Computed values

amorphous InGaZnO4 of low density (4.75 g/cm³), metal atom (of those within 4 Å) whose 1s level changes most at an O vacancy (charge +2) by HSE06 ΔSCF on r²SCAN geometries (remark: not checked against measurements; a learned potential made the glass; without the cell's charged background, about 0.2 eV higher per unit of positive charge; some sites aren't minima in HSE06; some sites include a lasting rearrangement of the glass) -> core-level In 3d binding-energy shift (relative to its element's mean in the defect-free film, mean over 13 sites where that is In) 0.72 eV, core-level In 3d binding-energy shift (relative to its element's mean in the defect-free film, lowest of 13 sites where that is In) 0.09 eV, core-level In 3d binding-energy shift (relative to its element's mean in the defect-free film, highest of 13 sites where that is In) 1.17 eV, core-level In 3d binding-energy shift (relative to its element's mean in the defect-free film, mean over the 4 sites where it's bonded to 5 O) 0.69 eV
amorphous indium-zinc oxide (2:1 In:Zn), In atom (with a share of the trapped electrons; neighbours O at 2.09, 2.12 and 2.16 Å; nearest metal Zn at 3.31 Å; 3.99 Å from the defect) at interstitial H (charge -1; as a hydroxyl; nearest metals Zn at 2.1 Å, Zn at 2.4 Å, In at 2.7 Å, In at 2.8 Å and In at 2.9 Å) by LAK ΔSCF on r²SCAN geometries (remark: not checked against measurements; a learned potential made the glass; it may ionize in a larger cell; metals trap two of the electrons, and in HSE06 such forms are almost never as stable as charge +1; without the cell's charged background, about 0.2 eV higher per unit of positive charge) -> core-level In 3d binding-energy shift (relative to its element's mean in the defect-free film) -1.15 eV